DFT results

Formula, Case, Method, Remark, Result
an antiparallel bilayer of CdCl2 on ZrSe2 in AbC CbA stacking, "sites lettered from the bottom, anions in capitals, strained to a common lattice", rev-vdW-DF2, not checked against measurements; sensitive to the choice of valence shells, relative energy ΔE (reference: AbC AcB stacking) 64.15 meV per unit cell; perpendicular distance between facing atomic planes of neighbouring layers 3.630 Å
an antiparallel bilayer of MgCl2 on SnS2 with its upper layer shifted 1/6 of the cell's long diagonal from AbC CbA stacking, "sites lettered from the bottom, anions in capitals, strained to a common lattice, AbC AcB is at 1/3", r2SCAN+rVV10, not checked against measurements, relative energy ΔE (reference: AbC AcB stacking) 33.70 meV per unit cell; perpendicular distance between facing atomic planes of neighbouring layers 3.490 Å; ΔV (top vacuum − bottom vacuum) 51.6 mV
HfSSe (Se-Hf-S from the top) on ZrS2 halfway between AbC AcB and AbC BaC stacking, "stacking sequence read from the bottom up, capital letters denote anions, lattice-matched by strain", HSE06-D3(BJ) on r2SCAN+rVV10 geometries, "not checked against measurements; sensitive to the layer spacing, which this method didn't relax", relative energy ΔE (reference: AbC AcB stacking) 19.72 meV per unit cell
"AbC BaC-stacked ZrSSe on SnSe2, with ZrSSe ordered S-Zr-Se from the bottom", "stacking sequence read from the bottom up, capital letters denote anions, lattice-matched by strain", DFT-LDA, not checked against measurements, relative energy ΔE (reference: AbC AcB stacking) -19.82 meV per unit cell; perpendicular distance between facing atomic planes of neighbouring layers 2.830 Å; ΔV (top vacuum − bottom vacuum) -144.9 mV; interlayer C-mode frequency (rigid-layer approximation) 16.5 cm^-1; ω_LBM (rigid layers) 34.9 cm^-1
an antiparallel bilayer of CdI2-type ZnBr2 on SnS2 in AbC CbA stacking, "sites lettered from the bottom, anions in capitals, strained to a common lattice", rev-vdW-DF2, not checked against measurements; sensitive to the choice of valence shells, relative energy ΔE (reference: AbC AcB stacking) 63.75 meV per unit cell; perpendicular distance between facing atomic planes of neighbouring layers 3.754 Å
HfSSe (Se-Hf-S from the top) on HfS2 halfway between AbC AcB and AbC BaC stacking, "stacking sequence read from the bottom up, capital letters denote anions, lattice-matched by strain", HSE06-D3(BJ) on r2SCAN+rVV10 geometries, "not checked against measurements; sensitive to the layer spacing, which this method didn't relax", relative energy ΔE (reference: AbC AcB stacking) 17.86 meV per unit cell
a bilayer of SnSSe (S-Sn-Se from the bottom) on SnS2 in AbC BaC stacking, "sites lettered from the bottom, anions in capitals, strained to a common lattice", rev-vdW-DF2, not checked against measurements; sensitive to the choice of valence shells, relative energy ΔE (reference: AbC AcB stacking) -4.75 meV per unit cell; perpendicular distance between facing atomic planes of neighbouring layers 2.891 Å
a bilayer of SnSSe (S-Sn-Se from the bottom) in AbC BaC stacking, "sites lettered from the bottom, anions in capitals", DFT-LDA, not checked against measurements, relative energy ΔE (reference: AbC AcB stacking) -15.26 meV per unit cell; perpendicular distance between facing atomic planes of neighbouring layers 2.696 Å; ΔV (top vacuum − bottom vacuum) 417.3 mV; interlayer C-mode frequency (rigid-layer approximation) 24.0 cm^-1; ω_LBM (rigid layers) 32.5 cm^-1
"monolayer PtSSe on monolayer PtSe2, Se-Pt-S from the bottom, in AbC CbA stacking", "stacking sequence read from the bottom up, capital letters denote anions, lattice-matched by strain", rev-vdW-DF2, not checked against measurements; sensitive to the choice of valence shells, relative energy ΔE (reference: AbC AcB stacking) 113.90 meV per unit cell; perpendicular distance between facing atomic planes of neighbouring layers 3.769 Å